Computed values

Ga4Al3InAs6Sb2 (Cm); PET-MAD-S 1.6 (machine-learned potential); B_0: 60 GPa